a Si dangling bond (backed by two N and one O) near the interface of Si4O5N2 on Si(001), 1.9 Å into the amorphous Si4O5N2 from interface 1, total charge 0, reaction: Si-H + H2O → Si-OH + H2 by r2SCAN (remark: one path at one site in one model; not checked against measurements) => IS energy vs. isolated neutral passivated site + H₂O(g) -0.38 eV, energy of the activated complex (ref. charge-neutral passivated site alone and free H₂O) 1.45 eV, energy of the final configuration relative to an isolated uncharged passivated centre and one H₂O molecule in vacuum -0.98 eV
oxygen vacancy (V_O) in a-InGaZnO₄, N = 168 atoms, sample 6 by HSE06 (relaxed in HSE06) (remark: a learned potential made the glass; not checked against measurements) => percolation barrier for migration, referenced to the deepest site, charge +2 1.40 eV